Simulation summary

AlN(0001) with a 3:4 ratio of adsorbed F to top-layer Al, surface Al atom (bonded to 3 N, and to F of the adsorbate; 4.4 Å below the adsorbate-free surface's top heavy atom) beside reacted CF2 (split into C (on Al and N) and 2 × F (on Al)), adsorbed at a surface density of 1.00 × 10¹⁴ per cm² / r2SCAN+rVV10 (remark: the slab has an unscreened polarization field; other products may be lower) / bonded Al–N distance: 1.85 Å / Al–F bond length to the adsorbate: 1.81 Å